Task: estimate the revPBE result for the (110) face of α-ClCs [Pm-3m] (14.4 Å slab).
Answer: conduction band minimum below the vacuum level 0.88 eV

Q: What does RPBE give for ordered Mg0.8Zn0.2O [Immm] (remark: doubtful: it includes the strain energy of another functional's geometry)?
A: The E_f is -2.34 eV/atom.

Task: estimate the SevenNet-l3i5 (machine-learned potential) result for a neutral iridium vacancy (V_Ir) (site 2 of 2) in Ir2Si2TaZr [Pmn21] (24-atom supercell, referenced to the pure elements).
Answer: defect formation enthalpy ΔH_f 2.21 eV

Q: What does rev-vdW-DF2 give for a substitutional copper impurity at the manganese site (Cu_Mn) in H2MnO2 [C2/m] (substituted fraction x = 1/6)?
A: The unit-cell edge length a is 5.675 Å, the cell length b is 3.308 Å, the cell length c is 4.611 Å, the mean dopant-site bond length (CN = 6) is 2.202 Å and the relative change in volume per atom is -1.447 %.

Task: estimate the PBE+D3(BJ) result for an isolated sheet of Mo2S3Se3W [Cm] (2L) (remark: doubtful).
Answer: conduction band minimum below the vacuum level 4.17 eV

Task: estimate the DFT-PBE result for the (001) face of orthorhombic InS [Pnnm] (5.9 Å slab).
Answer: surface energy γ 0.57 J m⁻²

Q: What does GLLB-SC give for ordered Mg0.5Zn0.5Se [P63mc]?
A: The m_e* is 0.16 m₀.

Task: estimate the PET-OMAD-S (machine-learned potential) result for SiTi [Fm-3m].
Answer: cell volume per atom 15.9 A^3/atom

Q: What does DFT-PBE give for the (11-20) surface of TiHfCN [R3m] (6.3 Å film) (remark: doubtful)?
A: The electronic density of states near the Fermi level (within about 0.2 eV) is 0.414 states/eV per atom.

Task: estimate the DFT (r2SCAN) result for the (100) surface of CdZn2S2Se [I-4m2] (4.0 Å film).
Answer: mean NN distance 2.317 Å, vertical distance between the film's topmost and bottommost nuclei 3.256 Å and minimum distance between any two atoms 2.240 Å

Task: estimate the DFT-PBE result for an isolated sheet of ordered As2Se2.5S0.5.
Answer: E_mix (reference: As2S3 and As2Se3 sheets of the same type) 4.942 meV per atom

Q: What does DFT-PBEsol give for Al6AsP2Sb3 [Cm] (remark: doubtful: it includes the strain energy of another functional's geometry)?
A: The E_mix (ref. Al3PAs2 and Al3PSb2, both Cm) is 7.730 meV per atom.